Computed values

r2SCAN run on amorphous In-Ga-Zn oxide (In:Ga:Zn = 1:1:4), O atom (bonded to 4 Zn; 2.66 Å from the defect) at an O vacancy holding one H (charge -1; as H on metal; the missing O was bonded to 1 In and 2 Zn; nearest metals Zn at 1.6 Å, Zn at 1.8 Å, In at 1.8 Å, In at 2.8 Å and Zn at 2.8 Å) (remark: not checked against measurements; a learned potential made the glass; metals trap two of the electrons, and in HSE06 such forms are almost never as stable as charge +1; without the cell's charged background, about 0.2 eV higher per unit of positive charge; with the core hole its sign may differ) finished: initial-state O 1s binding energy relative to the average for oxygen in the defect-free film = -0.42 eV, initial-state chemical shift of the O 1s XPS binding energy from the same atom's defect-free value = -0.06 eV
r2SCAN run on amorphous 2:1:3 indium-gallium-zinc oxide, In atom (bonded to 5 O; to 6 O without the defect; 2.16 Å from the defect) at an O vacancy (charge +2; the missing O was bonded to 3 In and 1 Zn; nearest metals Zn at 2.1 Å, In at 2.2 Å, In at 2.4 Å, In at 2.6 Å and In at 3.5 Å) (remark: not checked against measurements; a learned potential made the glass; includes a lasting rearrangement of the glass; without the cell's charged background, about 0.2 eV higher per unit of positive charge; with the core hole its sign may differ) finished: initial-state In 1s binding energy relative to the average for indium in the defect-free film = 0.07 eV, initial-state chemical shift of the In 1s XPS binding energy from the same atom's defect-free value = 0.41 eV
LDA on r2SCAN+rVV10 geometries run on wurtzite-phase Al0.67Sc0.33N (0001) layer between two grounded Ru (0001) contacts, 8 cation planes thick, ordered alloy with zigzag chains of the rarer cation, hcp Ru strained to fit the film, abrupt single-domain model, with 1/3 N added for each outermost cation at its top interface, polarized toward the top interface (remark: the same calculation in HSE06 missed its lab check) finished: Φn (P pointing away from the interface) = 1.08 eV, electron Schottky barrier height with polarization pointing toward the interface = 1.55 eV, hole Schottky barrier height with polarization pointing away from the interface = 1.71 eV, depth of the valence-band maximum below the electrode Fermi level (P toward the interface) = 1.24 eV
HSE06 run on single-atom Ti adsorbate on free-standing puckered SnSe monolayer (remark: a further charge may be stable; a charge is only barely stable) finished: q_max (stable charge states) = 2 e, most negative thermodynamically stable charge = -2 e
r2SCAN with half a core hole run on amorphous indium-gallium oxide (3:1 In:Ga), O atom (neighbours Ga at 1.89 Å (which has 4 O), Ga at 1.97 Å (4 O), In at 2.23 Å (6 O), In at 2.43 Å (5 O); 3.97 Å from the defect) at an O vacancy (charge +2; the missing O was bonded to 2 In and 2 Ga; nearest metals Ga at 2.0 Å, Ga at 2.1 Å, In at 2.6 Å, In at 2.7 Å and In at 3.6 Å), 1 eV smearing, energy calibration from the experimental ZnO peak position (remark: such values missed their lab check; a learned potential made the glass) finished: rising-edge energy at 0.25 Mb in the O K-edge absorption spectrum = 532.52 eV, center of mass of the O K-edge XAS spectrum between 528 and 548 eV = 538.61 eV, O K-edge XAS peak position (1st of 2 peaks) = 535.5 eV, hν at the 2nd of 2 O K-edge absorption maxima = 539.0 eV
HSE06 run on 4H-SiC [P63mc, hexagonal], Be substituting for C, 4H polytype, charge -1, spin 1/2, on the quasi-cubic site of C, about Cs symmetry, nucleus: Si with 4 C at 1.86 to 1.90 Å, 4.81 Å from the atom with the most spin, mean of 2 alike finished: atomic spin population (Voronoi partitioning) = 0.005 electrons, s-orbital spin population in the atom's PAW sphere = 0.001 electrons, PAW-sphere p spin population of the atom = 0.003 electrons, d-orbital spin population in the atom's PAW sphere = 0.001 electrons
PBEsol run on N diffusion along the coincidence interface of Ru(0001) with TiN(001), 16:11 supercell match, relative rotation 4.3°, with the strain (3.1% and -0.2%) applied to TiN (remark: the same calculation in r2SCAN missed its lab check; an idealized interface) finished: sum of migration energy along [2-1-10] and any defect formation energy = 1.37 eV, sum of migration energy along [01-10] and any defect formation energy = 1.37 eV, activation energy in the easiest direction minus the bulk value = 0.30 eV, activation energy in the easiest direction minus the bulk value, plus the segregation energy = -0.81 eV
ωB97X-D3(BJ) run on gas-phase ligand exchange NbH3Cp2 + Al(CH3)3 → NbH3(CH3)Cp + Al(CH3)2Cp finished: S(TS) − ΣS(isolated starting reactants) at 298 K and 1 bar for step 1 of 2 on the singlet path = -192.6 J/(mol K), zero-point energy contribution to the transition-state enthalpy relative to the separated reactants (singlet pathway, step 1 of 2) = 8.4 kJ mol⁻¹